DFT results

We ran r²SCAN+rVV10 on the 180° domain wall on (11-20) in R3c LiNbO3 (the Y wall, at -3% biaxial strain across the polar axis) (remark: not checked against measurements) and found that its domain wall energy is 194.1 mJ/m², its Peierls energy barrier for one-step translation of the whole domain wall is 62.1 mJ/m², its field needed to eliminate the energy barrier to moving the whole wall at 0 K is 7.8 MV/cm, its polarization jump across the domain wall is 179.8 μC/cm2, its expansion normal to the domain wall is -1 pm and its largest Bloch-like polar displacement in the wall is 0.03 Å.